Simulation summary

| Crystal | Symmetry | Functional | Result |
|---|---|---|---|
| GeMoO<sub>4</sub>(110) surface | P2/c | DFT-r2SCAN | surface energy 1.0 J/m^2 |
| ScMgCCl(10-10) surface | P6<sub>3</sub>mc | DFT-r2SCAN | ionisation energy 4.1 eV |
| HfNi<sub>4</sub>As<sub>4</sub> | Imm2 | r²SCAN+rVV10 | volume 14 Å³/atom |
| Na<sub>4</sub>CdO<sub>3</sub>(012) surface | P2<sub>1</sub>/c | r²SCAN+rVV10 | surface energy 0.7 J/m^2 |
| ZnSeI<sub>4</sub> | I-4 | DFT-r2SCAN | magnetic moment per atom 0.0 μB per atom |
| Mg3Ru2In5 | Cmcm | DFT-r2SCAN | magnetic moment per atom 0.0 μB per atom |
| FeAlSi<sub>2</sub> | Cmcm | PBEsol+DMFT at 600 K with a fixed double counting, paramagnetic | paramagnetic DMFT band gap 0.0 eV; effective mass enhancement from dynamical mean-field theory 1.17; linear specific-heat coefficient γ (DMFT, per f.u.) 4.5 mJ/(mol K²); largest instantaneous local magnetic moment along one axis from DMFT 1.57 Bohr magnetons; largest long-lived local moment along one axis in paramagnetic DMFT 0.10 Bohr magnetons |
| TiO<sub>2</sub> | Pnma | DD-r²SCANH | DD-r²SCANH direct–fundamental gap difference E<sub>g</sub>,dir − E<sub>g</sub> 0.18 eV |